formula & system & theory & d(Al–O) at the TS (bond formed) [angstrom] & d(H–O) at the TS (bond formed) [angstrom] & d(H–C) at the TS (bond formed) [angstrom] & transition-state interatomic distance of the O–H bond broken in the reaction, smaller of two values [angstrom] & TS bond length of the longer of the two O–H bonds that are cleaved [angstrom] & transition-state interatomic distance of the Al–C bond broken in the reaction [angstrom] \\
\hline
silanol-terminated SiO$_2$(101) in the α-cristobalite structure, α$_{OH}$ = 4.9 OH/nm² (single silanols only) & reaction O-AlMe2* + H2O → O-AlMe(OH)* + CH4 (co-reactant's ligand exchange; following O-H* + AlMe3 → O-AlMe2* + CH4; the grafted Al is bonded to one O and one OH of the surface), 1.63 nm² simulation cell & r2SCAN+rVV10 & 1.82 & 1.37 & 1.37 & 1.07 & 1.28 & 2.11 \\